We ran r2SCAN meta-GGA on the (10-10) facet of hexagonal NiPdSi (space group P-62m) (without spin polarization) and found that its work function Φ is 4.7 eV. We ran r2SCAN meta-GGA on tetragonal TlSe (thallium monoselenide) (space group I4/mmm) and found that its modulus of rigidity is 15 GPa and its modulus of elasticity in tension is 40 GPa. When orthorhombic HgCdAsBr (space group Pmc2_1) is calculated with r²SCAN+rVV10, the formation energy per atom is -0.4 eV atom⁻¹. When orthorhombic Cs4KGeAs3 (space group Pnma) is calculated with HSE06 hybrid DFT, the calculated smallest valence-to-conduction band separation at the same k-point is 1.33 eV, the ρ is 4.12 g/cm³ and the energy relative to competing phases is 3 meV per atom. We ran r2SCAN meta-GGA on trigonal Li5Cu2Al2 (space group P-3m1) and found that its ρ is 2.80 g/cm³, its energy relative to competing phases is 39 meV per atom, its atomization energy per atom is 2.66 eV atom⁻¹ and its density of states at the Fermi level is 0.34 per eV per atom. When cubic Cs2Pb2O3 (space group I2_13) is calculated with r2SCAN meta-GGA, the mean atomic volume is 27 Å^3/atom. We ran r²SCAN+rVV10 on BiTe (space group P-3m1) and found that its bulk modulus is 32 GPa. We ran r2SCAN meta-GGA on rhombohedral Sc4Ru5In (space group R-3m) and found that its mean atomic volume is 16 Å^3/atom. We ran HSE06 hybrid DFT on tetragonal CdZn3Se2S2 (space group P-4m2) and found that its calculated bandgap is 2.3 eV. We ran HSE06 hybrid DFT on Ag5Mn4Ga5CrTe15 (space group Cm) (remark: the magnetic order is undecided) and found that its FM stabilisation energy against the most favourable competing order is -22 meV per magnetic atom. We ran r2SCAN meta-GGA on rhombohedral TaSi2N4 (space group R3m) and found that its mean atomic volume is 11 Å^3/atom. When Sr3IrO6 (space group P21/c) is calculated with HSE06 hybrid DFT, the calculated bandgap is 2.0 eV.